{"formula": "the reaction Rh(EtCp)(cod)(g) + 30 HCOOH(g) → Rh(s) + 45 CO(g) + 51/2 H2(g) + 15 H2O(g)", "case": "cod: 1,5-cyclooctadiene", "xc": "RPBE//rev-vdW-DF2", "remark": "this method missed its lab check, putting depositions too far uphill", "ΔE_elec of reaction [eV]": 40.89, "reaction free energy at 200 °C with each gas at 1 bar [eV]": -3.98, "reaction free energy at 300 °C with each gas at 1 bar [eV]": -11.71, "reaction free energy at 400 °C with each gas at 1 bar [eV]": -19.46}
{"formula": "the reaction Ni(acac)2(g) + CH3OH(g) → Ni(s) + 2 Hacac(g) + HCHO(g)", "case": "Hacac: acetylacetone (enol), acac: acetylacetonate", "xc": "optB88-vdW//rev-vdW-DF2", "remark": "this method missed its lab check, putting depositions too far uphill", "ΔE_elec of reaction [eV]": 0.78, "reaction free energy at 200 °C with each gas at 1 bar [eV]": -0.24, "reaction free energy at 300 °C with each gas at 1 bar [eV]": -0.42, "reaction free energy at 400 °C with each gas at 1 bar [eV]": -0.59}
{"formula": "reaction Pt(CH3)2(cod)(g) + 5/2 chd(g) → Pt(s) + 7/2 C6H6(g) + C2H4(g) + C2H2(g) + 11/2 H2(g)", "case": "chd: 1,3-cyclohexadiene, cod: 1,5-cyclooctadiene", "xc": "rev-vdW-DF2", "remark": "this method missed its lab check, putting depositions too far uphill", "ΔE_elec of reaction [eV]": 2.83, "reaction free energy at 200 °C with each gas at 1 bar [eV]": -3.16, "reaction free energy at 300 °C with each gas at 1 bar [eV]": -4.15, "reaction free energy at 400 °C with each gas at 1 bar [eV]": -5.15}
{"formula": "the reaction ZrCp2Cl2(g) + 2 SiCl4(g) + 10 H2(g) → ZrSi2(s) + 5 C2H4(g) + 10 HCl(g)", "xc": "rev-vdW-DF2", "remark": "this method missed its lab check, putting depositions too far uphill", "ΔE_elec of reaction [eV]": 9.10, "reaction free energy at 200 °C with each gas at 1 bar [eV]": 7.23, "reaction free energy at 300 °C with each gas at 1 bar [eV]": 6.70, "reaction free energy at 400 °C with each gas at 1 bar [eV]": 6.21}
{"formula": "reaction Cu(hfac)2(g) + 7 N2O(g) → Cu(s) + 5/2 CF4(g) + 7/2 CO2(g) + 4 CO(g) + 7 N2(g) + 2 HF(g)", "case": "hfac: hexafluoroacetylacetonate", "xc": "optB88-vdW//rev-vdW-DF2", "remark": "this method missed its lab check, putting depositions too far uphill", "ΔE_elec of reaction [eV]": -15.95, "reaction free energy at 200 °C with each gas at 1 bar [eV]": -24.80, "reaction free energy at 300 °C with each gas at 1 bar [eV]": -26.47, "reaction free energy at 400 °C with each gas at 1 bar [eV]": -28.15}
{"formula": "overall deposition reaction Co(CO)3(NO)(g) + 2 SiH2I2(g) → CoSi2(s) + 3 CO(g) + NO(g) + 4 HI(g)", "xc": "r²SCAN+rVV10//rev-vdW-DF2", "remark": "this method missed its lab check, putting depositions too far uphill", "ΔE_elec of reaction [eV]": 4.80, "reaction free energy at 200 °C with each gas at 1 bar [eV]": 1.39, "reaction free energy at 300 °C with each gas at 1 bar [eV]": 0.76, "reaction free energy at 400 °C with each gas at 1 bar [eV]": 0.13}
{"formula": "the reaction Ni(acac)2(g) + SiH3CH3(g) → NiSi(s) + 2 Hacac(g) + 1/5 CH2CCHCCH(g) + 8/5 H2(g)", "case": "Hacac: acetylacetone (enol), acac: acetylacetonate", "xc": "optB88-vdW//rev-vdW-DF2", "remark": "this method missed its lab check, putting depositions too far uphill", "ΔE_elec of reaction [eV]": 0.24, "reaction free energy at 200 °C with each gas at 1 bar [eV]": -1.10, "reaction free energy at 300 °C with each gas at 1 bar [eV]": -1.35, "reaction free energy at 400 °C with each gas at 1 bar [eV]": -1.59}
{"formula": "the reaction Ir(MeCp)(cod)(g) + 51/10 N2H4(g) → Ir(s) + 51/5 HCN(g) + 7 H2(g) + 19/5 CH4(g)", "case": "cod: 1,5-cyclooctadiene", "xc": "optB88-vdW//rev-vdW-DF2", "remark": "this method missed its lab check, putting depositions too far uphill", "ΔE_elec of reaction [eV]": 7.21, "reaction free energy at 200 °C with each gas at 1 bar [eV]": -5.99, "reaction free energy at 300 °C with each gas at 1 bar [eV]": -8.20, "reaction free energy at 400 °C with each gas at 1 bar [eV]": -10.43}
{"formula": "the reaction Ni2Al3(s) + Ni(CH2CHCH2)2(g) → 3 NiAl(s) + 7/2 C(s) + 5/2 CH4(g)", "xc": "RPBE//rev-vdW-DF2", "remark": "this method missed its lab check, putting depositions too far uphill", "ΔE_elec of reaction [eV]": -4.11, "reaction free energy at 200 °C with each gas at 1 bar [eV]": -4.94, "reaction free energy at 300 °C with each gas at 1 bar [eV]": -5.10, "reaction free energy at 400 °C with each gas at 1 bar [eV]": -5.25}
{"formula": "reaction TiCpCl3(g) + 7/4 Si2H6(g) → TiSi2(s) + 3/2 SiCl2(g) + 5/2 C2H2(g) + 21/4 H2(g)", "xc": "RPBE//rev-vdW-DF2", "remark": "this method missed its lab check, putting depositions too far uphill", "ΔE_elec of reaction [eV]": 7.35, "reaction free energy at 200 °C with each gas at 1 bar [eV]": 2.80, "reaction free energy at 300 °C with each gas at 1 bar [eV]": 1.97, "reaction free energy at 400 °C with each gas at 1 bar [eV]": 1.12}
{"formula": "reaction 3 AlH3(N(CH3)3)(g) + WF6(g) → W(s) + 3 AlHF2(g) + 3 N(CH3)3(g) + 3 H2(g)", "xc": "r²SCAN+rVV10//rev-vdW-DF2", "remark": "this method missed its lab check, putting depositions too far uphill", "ΔE_elec of reaction [eV]": -3.48, "reaction free energy at 200 °C with each gas at 1 bar [eV]": -7.16, "reaction free energy at 300 °C with each gas at 1 bar [eV]": -7.86, "reaction free energy at 400 °C with each gas at 1 bar [eV]": -8.56}
{"formula": "reaction Ru(chd)(CO)3(g) + 4/3 O3(g) → Ru(s) + C6H6(g) + 3 CO2(g) + H2O(g)", "case": "chd: 1,3-cyclohexadiene", "xc": "optB88-vdW//rev-vdW-DF2", "remark": "this method missed its lab check, putting depositions too far uphill", "ΔE_elec of reaction [eV]": -11.16, "reaction free energy at 200 °C with each gas at 1 bar [eV]": -12.69, "reaction free energy at 300 °C with each gas at 1 bar [eV]": -13.02, "reaction free energy at 400 °C with each gas at 1 bar [eV]": -13.34}
{"formula": "the reaction 1/2 [CoCl2]2(g) + Si2Cl6(g) → Co(s) + 2 SiCl4(g)", "xc": "rev-vdW-DF2", "remark": "this method missed its lab check, putting depositions too far uphill", "ΔE_elec of reaction [eV]": -2.29, "reaction free energy at 200 °C with each gas at 1 bar [eV]": -2.34, "reaction free energy at 300 °C with each gas at 1 bar [eV]": -2.35, "reaction free energy at 400 °C with each gas at 1 bar [eV]": -2.35}
{"formula": "the reaction 2 RuH2(PF3)4(g) + 3 SiCl4(g) + 4 H2(g) → Ru2Si3(s) + 8 PF3(g) + 12 HCl(g)", "xc": "r²SCAN+rVV10//rev-vdW-DF2", "remark": "this method missed its lab check, putting depositions too far uphill", "ΔE_elec of reaction [eV]": 12.67, "reaction free energy at 200 °C with each gas at 1 bar [eV]": 3.92, "reaction free energy at 300 °C with each gas at 1 bar [eV]": 2.22, "reaction free energy at 400 °C with each gas at 1 bar [eV]": 0.54}
{"formula": "reaction 5 Ti(CH3)2Cp2(g) + 13 SiCl4(g) + 36 H2(g) → Ti5Si3(s) + 10 cyclo[CH(SiH3)CHCHCHCH](g) + 5 C2H4(g) + 52 HCl(g)", "xc": "rev-vdW-DF2", "remark": "this method missed its lab check, putting depositions too far uphill", "ΔE_elec of reaction [eV]": 48.65, "reaction free energy at 200 °C with each gas at 1 bar [eV]": 35.24, "reaction free energy at 300 °C with each gas at 1 bar [eV]": 32.54, "reaction free energy at 400 °C with each gas at 1 bar [eV]": 29.89}
{"formula": "gas–solid reaction MoCl5(g) + 3/2 Si3H8(g) → MoSi2(s) + 5/2 SiCl2(g) + 6 H2(g), written per MoCl5 molecule", "xc": "r²SCAN+rVV10//rev-vdW-DF2", "remark": "this method missed its lab check, putting depositions too far uphill", "ΔE_elec of reaction [eV]": -1.13, "reaction free energy at 200 °C with each gas at 1 bar [eV]": -4.67, "reaction free energy at 300 °C with each gas at 1 bar [eV]": -5.33, "reaction free energy at 400 °C with each gas at 1 bar [eV]": -5.99}
{"formula": "the reaction Mo(N(CH3)2)4(g) + 2 CH3CH2I(g) → Mo(s) + HN(CH3)2(g) + 2 CH2CHI(g) + 2 C2H6(g) + 2 CH2NH(g) + NH3(g)", "xc": "r²SCAN+rVV10//rev-vdW-DF2", "remark": "this method missed its lab check, putting depositions too far uphill", "ΔE_elec of reaction [eV]": 2.48, "reaction free energy at 200 °C with each gas at 1 bar [eV]": -1.54, "reaction free energy at 300 °C with each gas at 1 bar [eV]": -2.32, "reaction free energy at 400 °C with each gas at 1 bar [eV]": -3.07}
{"formula": "reaction Sc(Me-amd)3(g) + SiHCl3(g) → ScSi(s) + 4 C2H2(g) + 4 HCN(g) + 13/2 H2(g) + N2(g) + 3 HCl(g)", "case": "Me-amd: N,N'-dimethylacetamidinate", "xc": "rev-vdW-DF2", "remark": "this method missed its lab check, putting depositions too far uphill", "ΔE_elec of reaction [eV]": 23.08, "reaction free energy at 200 °C with each gas at 1 bar [eV]": 9.65, "reaction free energy at 300 °C with each gas at 1 bar [eV]": 7.34, "reaction free energy at 400 °C with each gas at 1 bar [eV]": 5.01}
{"formula": "reaction 2 Ni(iPr-amd)2(g) + 7 Al(CH3)3(g) → Ni2Al3(s) + 4 Al(iPr-amd)(CH3)2(g) + 13 CH3(g)", "case": "iPr-amd: N,N'-diisopropylacetamidinate", "xc": "rev-vdW-DF2", "remark": "this method missed its lab check, putting depositions too far uphill", "ΔE_elec of reaction [eV]": 11.51, "reaction free energy at 200 °C with each gas at 1 bar [eV]": 5.66, "reaction free energy at 300 °C with each gas at 1 bar [eV]": 4.65, "reaction free energy at 400 °C with each gas at 1 bar [eV]": 3.66}
{"formula": "reaction 7/6 [Al(N(CH3)2)3]2(g) + TiI4(g) → TiAl(s) + 4/3 AlI3(g) + 7/2 HN(CH3)2(g) + 7/2 CH3NCH2(g)", "xc": "optB88-vdW//rev-vdW-DF2", "remark": "this method missed its lab check, putting depositions too far uphill", "ΔE_elec of reaction [eV]": 8.79, "reaction free energy at 200 °C with each gas at 1 bar [eV]": 3.33, "reaction free energy at 300 °C with each gas at 1 bar [eV]": 2.28, "reaction free energy at 400 °C with each gas at 1 bar [eV]": 1.24}
{"formula": "reaction Ti(C6H6)2(g) + (CH3)2NNH2(g) → TiN(s) + 2 C6H6(g) + HN(CH3)2(g) + 1/2 H2(g)", "xc": "rev-vdW-DF2", "remark": "this method missed its lab check, putting depositions too far uphill", "ΔE_elec of reaction [eV]": -4.36, "reaction free energy at 200 °C with each gas at 1 bar [eV]": -5.41, "reaction free energy at 300 °C with each gas at 1 bar [eV]": -5.60, "reaction free energy at 400 °C with each gas at 1 bar [eV]": -5.79}
{"formula": "the reaction 5 ScCp3(g) + 3 SiCl4(g) + 27/2 H2(g) → Sc5Si3(s) + 15 CpH(g) + 12 HCl(g)", "xc": "RPBE//rev-vdW-DF2", "remark": "this method missed its lab check, putting depositions too far uphill", "ΔE_elec of reaction [eV]": 14.35, "reaction free energy at 200 °C with each gas at 1 bar [eV]": 9.05, "reaction free energy at 300 °C with each gas at 1 bar [eV]": 7.81, "reaction free energy at 400 °C with each gas at 1 bar [eV]": 6.64}
{"formula": "the reaction Co(CO)4(g) + SiHCl3(g) + H2(g) → CoSi(s) + 4 CO(g) + 3 HCl(g)", "xc": "optB88-vdW//rev-vdW-DF2", "remark": "this method missed its lab check, putting depositions too far uphill", "ΔE_elec of reaction [eV]": 3.65, "reaction free energy at 200 °C with each gas at 1 bar [eV]": 0.93, "reaction free energy at 300 °C with each gas at 1 bar [eV]": 0.41, "reaction free energy at 400 °C with each gas at 1 bar [eV]": -0.11}
{"formula": "the reaction SiH(CH3)3(g) → SiC(s) + H2(g) + 2 CH4(g)", "xc": "RPBE//rev-vdW-DF2", "remark": "not checked against measurements", "ΔE_elec of reaction [eV]": -0.05, "reaction free energy at 200 °C with each gas at 1 bar [eV]": -1.16, "reaction free energy at 300 °C with each gas at 1 bar [eV]": -1.35, "reaction free energy at 400 °C with each gas at 1 bar [eV]": -1.54}
{"formula": "reaction Ru(dmbd)(CO)3(g) + Al(CH3)3(g) → RuAl(s) + 9/4 CHCCCH(g) + 3 CO(g) + 29/4 H2(g)", "case": "dmbd: 2,3-dimethylbutadiene", "xc": "RPBE//rev-vdW-DF2", "remark": "this method missed its lab check, putting depositions too far uphill", "ΔE_elec of reaction [eV]": 12.87, "reaction free energy at 200 °C with each gas at 1 bar [eV]": 4.62, "reaction free energy at 300 °C with each gas at 1 bar [eV]": 3.25, "reaction free energy at 400 °C with each gas at 1 bar [eV]": 1.86}
{"formula": "reaction Ti(N(CH3)2)3Cp(g) + 4 Al(CH3)3(g) + 9/2 H2(g) → Al3Ti(s) + AlCp(g) + 3 HCN(g) + 15 CH4(g)", "xc": "optB88-vdW//rev-vdW-DF2", "remark": "this method missed its lab check, putting depositions too far uphill", "ΔE_elec of reaction [eV]": -2.07, "reaction free energy at 200 °C with each gas at 1 bar [eV]": -7.03, "reaction free energy at 300 °C with each gas at 1 bar [eV]": -8.10, "reaction free energy at 400 °C with each gas at 1 bar [eV]": -9.13}
{"formula": "the reaction 2 [AlH(CH3)2]2(g) + 1/4 [CuCl]4(g) → CuAl(s) + 2 Al(CH3)3(g) + Al(CH3)2Cl(g) + 2 H2(g)", "xc": "RPBE//rev-vdW-DF2", "remark": "this method missed its lab check, putting depositions too far uphill", "ΔE_elec of reaction [eV]": -0.43, "reaction free energy at 200 °C with each gas at 1 bar [eV]": -2.40, "reaction free energy at 300 °C with each gas at 1 bar [eV]": -2.77, "reaction free energy at 400 °C with each gas at 1 bar [eV]": -3.15}
{"formula": "reaction 3/4 Pt(s) + H2O2(g) → 1/4 Pt3O4(s) + H2O(g)", "xc": "optB88-vdW//rev-vdW-DF2", "remark": "not checked against measurements", "ΔE_elec of reaction [eV]": -2.08, "reaction free energy at 200 °C with each gas at 1 bar [eV]": -1.97, "reaction free energy at 300 °C with each gas at 1 bar [eV]": -1.94, "reaction free energy at 400 °C with each gas at 1 bar [eV]": -1.92}
{"formula": "reaction Ni(tmeda)Cl2(g) → Ni(s) + 5/2 C(s) + N2(g) + 7/2 CH4(g) + 2 HCl(g)", "case": "tmeda: tetramethylethylenediamine", "xc": "optB88-vdW//rev-vdW-DF2", "remark": "this method missed its lab check, putting depositions too far uphill", "ΔE_elec of reaction [eV]": -0.92, "reaction free energy at 200 °C with each gas at 1 bar [eV]": -5.42, "reaction free energy at 300 °C with each gas at 1 bar [eV]": -6.22, "reaction free energy at 400 °C with each gas at 1 bar [eV]": -7.02}
{"formula": "reaction of one Ni(CH2CHCH2)2, 3 Al(CH3)3 and 5/2 H2, all in the gas phase, to give one solid NiAl plus 2 gaseous Al(CH2CHCH2)(CH3)2 and 5 gaseous CH4", "xc": "r²SCAN+rVV10//rev-vdW-DF2", "remark": "this method missed its lab check, putting depositions too far uphill", "ΔE_elec of reaction [eV]": -5.86, "reaction free energy at 200 °C with each gas at 1 bar [eV]": -5.24, "reaction free energy at 300 °C with each gas at 1 bar [eV]": -5.21, "reaction free energy at 400 °C with each gas at 1 bar [eV]": -5.16}